Simulation summary

Crystal, Case, Method, Remark, Result
the aqueous cleavage of the Si-O bond of Si(OH)3-OSi(OH)3 (a cluster model of SiO2) by water (helped by F⁻), "3 further explicit waters, etchant at 1 mol/L, associative path", r²SCAN-D4/SMD//B3LYP-D4, this method missed its lab check; the change with temperature is unreliable, log10 of the pseudo-first-order Eyring rate constant per bond in s⁻¹ at 80 °C and 1 mol/L etchant 2.9
the aqueous cleavage of the Si-N bond of Si(NHSiH3)2F-NHSiH3 (a cluster model of silicon nitride) by HCl, "3 further explicit waters, etchant at 1 mol/L, its parts already together, associative path", r²SCAN-D4/SMD//B3LYP-D4, this method missed its lab check; the change with temperature is unreliable; ωB97M-V's Si-N barriers are far below those from measured etch rates, log10 of the per-bond transition state theory rate in s⁻¹ at 80 °C with 1 M preformed etchant complex 0.2
aqueous oxidation of the Si-Si bond of SiH2(OH)-Si(SiH3)(GeH3)2 (a cluster model of SiGe) by peracetic acid, "3 extra explicit H2O, [etchant] = 1 M, multistep oxidation pathway", PBE0-D3(BJ)/SMD//B3LYP-D4, this method missed its lab check; the change with temperature is unreliable, log10 of the pseudo-first-order Eyring rate constant per bond in s⁻¹ at 80 °C and 1 mol/L etchant -0.6
hydrolytic cleavage of the Si–O bond in aqueous Si(CH3)3-OCH2CH3, "direct mechanism in pure water, no adduct, 3 extra explicit H2O", ωB97M-V/C-PCM//B3LYP-D4, this method missed its lab check; the change with temperature is unreliable, "log10 k (Eyring, per bond, k in s⁻¹, 80 °C, pure water) -10.9; log10 k (Eyring, per bond, k in s⁻¹, 160 °C, pure water) -8.1"